DFT results

compound, space group, system, theory, remark, surface energy per unit area [J m-2]
orthorhombic titanium gallium antimonide (TiGaSb), #43, "(100) slab, 6.6 Å film", rev-vdW-DF2, doubtful: it includes the strain energy of another functional's geometry, 1.26
rhombohedral sodium bismuth fluoride, #166, "(11-20) slab, 6.0 Å film", PET-OMAD-S (machine-learned potential), -, 0.36
beta-tin nitride, -, "(0001) slab, 6.9 Å film", PET-MAD-S 1.6 (machine-learned potential), -, 1.69
Zn5S2SeTe2, Imm2, "(010) surface, 4.1 Å film", DFT-PBE, -, 0.22
hexagonal hafnium tantalum nitride (HfTaN2), #187, "(11-20) slab, 7.6 Å film", PET-OMat-S (machine-learned potential), -, 2.08
trigonal magnesium zinc selenide (MgZnSe2), #156, "(11-20) slab, 10.4 Å film", PET-MAD-S 1.6 (machine-learned potential), -, 0.44
tetragonal GaIn4PAs4, #119, "(100) slab, 8.4 Å film", revTPSS, doubtful: it includes the strain energy of another functional's geometry, 0.49
orthorhombic FeCoPd2 intermetallic, #47, "(110) slab, 6.6 Å film", MACE-MPA-0 (machine-learned potential), -, 1.60
MoSn2, P6222, "(0001) surface, 12.3 Å film", DFT (LDA), doubtful: it includes the strain energy of another functional's geometry, 1.41
orthorhombic CaSn intermetallic, #63, "(010) slab, 11.5 Å film", MACE-MPA-0 (machine-learned potential), -, 0.44
trigonal indium gallium antimonide (InGaSb2), #156, "(11-20) slab, 8.9 Å film", r2SCAN+D3(BJ), doubtful: it includes the strain energy of another functional's geometry, 0.50
orthorhombic magnesium zinc oxide (Mg4ZnO5), #71, "(001) slab, 15.1 Å film", DFT-PBE, -, 2.14